r²SCAN predicts that ferroelectric CsH$_2$AsO$_4$ has a bulk modulus K of 23 GPa.
r²SCAN gives Mn$_{23}$B$_6$ (Fm-3m, cubic) a ⟨V$_{Bader}$⟩(Mn) of 11.6 Å^3 and a ⟨V$_{Bader}$⟩(B) of 10.0 Å^3.
r²SCAN predicts that Heusler Pd2MnGe (Fm-3m) has an elastic stiffness constant C$_{11}$ of 156 GPa, an elastic stiffness constant C$_{12}$ of 145 GPa and an elastic stiffness constant C$_{44}$ of 54.0 GPa.
r²SCAN predicts that CaMnB4 (Cmmm) has a shear elastic modulus of 181 GPa, an elastic modulus (E) of 399 GPa, a Poisson's ratio ν of 0.10, a crystal density of 3.96 g/cm^3, a hydrostatic bulk modulus of 166 GPa and a universal anisotropic index of 0.10.